Simulation summary

r2SCAN+rVV10 run on orthorhombic BeSiN2 in Pna21, (010) surface finished: surface energy = 2.8 J/m2
DFT-r2SCAN run on Ca2Pd2Sn in C2/c, (100) surface finished: surface energy = 0.9 J/m2
DFT-r2SCAN run on tetragonal TaScSrBaO6(2 1 1) slab in #82 finished: surface energy = 1.4 J/m2
DFT-r2SCAN run on CaGa2O4 in Fd-3m, (100) surface finished: surface energy = 0.7 J/m2
r2SCAN+rVV10 run on triclinic ClF8P(1 1 0) slab in #2 finished: surface energy = 0.1 J/m2
DFT-r2SCAN run on ScTaN2 in P63/mmc, (10-11) surface finished: surface energy = 2.7 J/m2
DFT-r2SCAN run on tetragonal In3AuPt2Ti3Li2(1 1 0) slab in #119 finished: surface energy = 1.7 J/m2
DFT-r2SCAN run on tetragonal Cs8O(1 0 1) slab in #87 finished: surface energy = 0.0 J/m2
DFT-r2SCAN run on BaAg4Zn in P-6m2, (10-11) surface finished: surface energy = 0.8 J/m2
DFT-r2SCAN run on tetragonal AlSF(1 0 1) slab in #119 (remark: may be polar) finished: surface energy = 0.6 J/m2
DFT-r2SCAN run on SrBiHfO4 in I4mm, (100) surface finished: surface energy = 0.3 J/m2
r2SCAN+rVV10 run on Ag3PS4 in Pmn21, (010) surface finished: surface energy = 0.3 J/m2